## amorphous In-Zn-O with In:Zn = 5:1, In atom (bonded to 4 O; 2.84 Å from the defect) at an O vacancy (charge +2; the missing O was bonded to 4 In; nearest metals In at 2.3 Å, In at 2.7 Å, In at 2.7 Å, In at 2.8 Å and In at 3.4 Å)
r2SCAN meta-GGA results
remark: such values missed their lab check, which had only other elements; a learned potential made the glass
C_Q(¹¹⁵In): 239 MHz
asymmetry parameter of the nuclear quadrupole interaction: 0.82

## amorphous In-Zn-O with In:Zn = 2:1, In atom (bonded to 6 O at 2.08 to 2.43 Å), melt-quench model no. 4, without defects
r2SCAN with semicore states results
remark: such values missed their lab check, which had only other elements; a learned potential made the glass
C_Q(¹¹⁵In): -290 MHz

## amorphous In-Ga oxide (In:Ga = 2:1), In atom (bonded to 6 O; 3.63 Å from the defect) at interstitial H (charge -1; as H on metal; nearest metals In at 1.9 Å, In at 1.9 Å, Ga at 2.6 Å, In at 3.2 Å and Ga at 3.3 Å)
HSE06 on r2SCAN geometries results
remark: such values missed their lab check, which had only other elements; a learned potential made the glass; usually not the lowest form at this charge; includes a lasting rearrangement of the glass
C_Q(¹¹⁵In): 96 MHz

## amorphous In-Ga-O with In:Ga = 3:1, In atom (bonded to 5 O at 2.06 to 2.23 Å), melt-quench model no. 6, without defects
LAK on r2SCAN geometries results
remark: such values missed their lab check, which had only other elements; a learned potential made the glass
C_Q(¹¹⁵In): -242 MHz